First-principles data

Calculations on the reaction [C2H3O2]* + Hf(NO3)4 → NO3* + [C2H3O2]Hf(NO3)3* at a full inhibitor layer of acetic acid (bound by AcOH + OH* → C2H3O2* + H2O; 6.7 per nm²), less one molecule per cell, on a-HfO2 with an OH site density of 6.7 sites/nm² (in-plane cell area 1.19 nm², pressure of the gas 10 Pa) with transition-state theory on rev-vdW-DF2//r2SCAN+rVV10 (remark: not checked against measurements; from a constrained structure, not a true saddle; one patch of a glass that a learned potential made; with estimated vibrations) yield a log10 k_fwd (k_fwd in s⁻¹, adsorbed reactant) at 250 °C of -5.0.
Calculations on the reaction C4H10N* → C4H9N + H* at a full inhibitor layer of butylamine (bound by BuNH2 → C4H10N* + ½ H2; 5.6 per nm²) on bare TiN(100) (1.78 nm² cell) with transition-state theory on optB88-vdW//r2SCAN+rVV10 (remark: r2SCAN+rVV10 missed its lab check on layers' densities and losses) yield a base-10 logarithm of the per-site net rate in s⁻¹ at 150 °C, assuming no competing reactions of -8.2, a base-10 logarithm of the per-site net rate in s⁻¹ at 250 °C, assuming no competing reactions of -3.1, a base-10 logarithm of the per-site net rate in s⁻¹ at 350 °C, assuming no competing reactions of 0.4 and a base-10 logarithm of the per-site net rate in s⁻¹ at 450 °C, assuming no competing reactions of 2.9.